With r2SCAN, we obtain for the (10-2) surface plane of CoAl(BO₃)₂ (P2/c) (non-spin-polarized) a surface formation energy of 1.6 J/m2.
With r2SCAN+rVV10, we obtain for the (301) surface plane of Mo₃Sb₅Te₂ (I4/mmm) (remark: may be polar) a surface formation energy of 1.4 J/m2.
With r2SCAN+rVV10, we obtain for the (100) surface of VTcN4H4 (Pmma) a surface formation energy of 0.2 J/m2.
Calculations on the (001) surface plane of Y₂MnO₅ (C2/m) with r2SCAN yield a surface formation energy of 1.3 J/m2.
With r2SCAN+rVV10, we obtain for the (101) surface plane of Sr₄Ga₈Ge₁₅ (I-42m) (remark: may be polar) a surface formation energy of 1.1 J/m2.
With r2SCAN, we obtain for the (-111) surface plane of Ba₃Ga₃N₅ (P-1) a surface formation energy of 0.7 J/m2.
Calculations on the (331) surface plane of PtBe₄Al (F-43m) with r2SCAN yield a surface formation energy of 1.7 J/m2.
With r2SCAN, we obtain for the (10-14) surface plane of NaLuO₂ (R-3m) a surface formation energy of 0.9 J/m2.
Calculations on the (310) surface of LaOS (Cmce) with r2SCAN yield a surface formation energy of 0.8 J/m2.
Calculations on the (101) surface of La3Ge4Si2N11 (P4bm) with r2SCAN (remark: may be polar) yield a surface formation energy of 1.8 J/m2.
Calculations on the (001) surface plane of CrFeNi₂B₄ (Pmm2) with r2SCAN yield a surface formation energy of 2.2 J/m2.
Calculations on the (10-14) surface plane of Cs₃Bi₂V₃O₁₂ (R3c) with r2SCAN yield a surface formation energy of 0.2 J/m2.
With r2SCAN, we obtain for the (321) surface plane of Ta₆InSb (Pm-3) a surface formation energy of 2.2 J/m2.
With r2SCAN, we obtain for the (21-30) surface plane of C40 NbSi₂ a surface formation energy of 2.2 J/m2.
With r2SCAN, we obtain for the (102) surface of ZnPdIn2Te4 (I-42m) a surface formation energy of 0.2 J/m2.
Calculations on the (01-11) surface plane of W₅Mo (P-3m1) with r2SCAN+rVV10 yield a surface formation energy of 4.1 J/m2.
With r2SCAN, we obtain for the (311) surface plane of Rh₂Sb (Fm-3m) a surface formation energy of 1.6 J/m2.
Calculations on the (021) surface plane of Rh₆Sn₅Bi (P2₁/m) with r2SCAN yield a surface formation energy of 1.3 J/m2.
Calculations on the (103) surface of G-type Nd2Si2O7 (P21/c) with r2SCAN yield a surface formation energy of 1.1 J/m2.
With r2SCAN, we obtain for the (203) surface plane of FeCoNi₂ (P4/mmm) a surface formation energy of 2.3 J/m2.
With r2SCAN+rVV10, we obtain for the (001) surface plane of PbBiTe₂I (P2₁/m) a surface formation energy of 0.1 J/m2.
With r2SCAN, we obtain for the (021) surface plane of Cu₃GaS₄ (P222₁) a surface formation energy of 0.6 J/m2.
Calculations on the (20-25) surface plane of ordered RbBr₀.₅Cl₂.₅ (R-3m) with r2SCAN+rVV10 yield a surface formation energy of 0.2 J/m2.
With r2SCAN, we obtain for the (20-3) surface plane of Li₂Ti₅N₇ (C2/m) a surface formation energy of 1.2 J/m2.
Calculations on the (010) surface plane of KBiO₂ (C2/c) with r2SCAN+rVV10 yield a surface formation energy of 0.3 J/m2.
Calculations on the (211) surface plane of Na₄AgAu (I422) with r2SCAN yield a surface formation energy of 0.4 J/m2.
Calculations on the (21-30) surface plane of Ir₂InSb (P-6m2) with r2SCAN yield a surface formation energy of 1.4 J/m2.
Calculations on the (221) surface plane of TiNiPd₂ (P4/mmm) (non-spin-polarized) with r2SCAN yield a surface formation energy of 2.0 J/m2.
Calculations on the (010) surface plane of Mg₃Ga₈Se₉S₆ (P1) with r2SCAN yield a surface formation energy of 0.5 J/m2.
Calculations on the (101) surface of defect chalcopyrite CdGa2Te4 (I-4) with r2SCAN+rVV10 (remark: may be polar) yield a surface formation energy of 0.5 J/m2.
Calculations on the (110) surface of PbBi2Si3O9(TeO3) (P213) with r2SCAN (remark: perhaps lowered by a distortion) yield a surface formation energy of 1.0 J/m2.
Calculations on the (121) surface of CuGaSi2P4 (I-4) with r2SCAN yield a surface formation energy of 1.1 J/m2.